Computed values

Task: estimate the r2SCANh result for chalcopyrite CuGaTe2 (elements: Cu and Ga).
Answer: lowest Cu–Ga antisite pair formation energy 0.88 eV